| formula | theory | ΔE vs. initial structure [eV] |
|---|---|---|
| SiC: 4H-SiC with 2 N and 1 H added, and 3 C removed, in charge state +1, structure 066c8f | PBEsol | -0.07 |
| Ru: the Ru(0001) surface with 1 C, 1 Ru and 3 H added, structure 5bfcaf | PBEsol | -0.71 |
| Si: silicon with 3 Au added and 1 Si removed, in charge state −1, structure c1772f | PBEsol | 0.59 |
| BN: monolayer hexagonal BN with 1 C, 1 O and 1 H added, and 1 B and 2 N removed, structure 51d35b | PBEsol | -2.32 |
| Ge: germanium with 1 B and 1 N added, and 3 Ge removed, in charge state −1, structure 6f4ee4 | PBEsol | 0.24 |
| C: diamond with 1 C and 3 H added, in charge state +1, structure 272855 | PBEsol | 0.64 |
| HfO2: monoclinic HfO2 with 1 Mg and 1 O added, in charge state +2, structure f55a6b | PBEsol | 0.30 |
| TiN: the TiN(001) surface with 1 Cl and 2 H added, and 1 N removed, structure 9ab77b | PBEsol | -2.21 |
| MoS2: monolayer MoS2 with 1 Cl, 1 N and 1 H added, and 1 S removed, structure 10de3e | r²SCAN | -6.11 |
| GaN: GaN with 1 Mg and 1 Zn added, and 2 Ga and 1 N removed, structure 3d5b92 | PBEsol | -0.94 |
| GaAs: GaAs with 3 As added, in charge state −1, structure ff7043 | PBEsol | -0.26 |
| InP: the InP(110) surface with 2 O and 2 H added, and 3 In removed, structure 8d0389 | r²SCAN | -0.26 |
| SiO2: α-quartz with 2 C, 1 O and 2 H added, structure 97f0a2 | PBEsol | -0.15 |
| AlN: AlN with 1 Ge added, and 1 Al and 2 N removed, in charge state −1, structure fec0ef | r²SCAN | -1.07 |
| WSe2: monolayer WSe2 with 2 O added and 1 Se removed, structure 582aaa | PBEsol | 0.08 |
| MoSe2: monolayer MoSe2 with 1 Mo, 1 Ti and 1 H added, structure 24260a | PBEsol | -0.91 |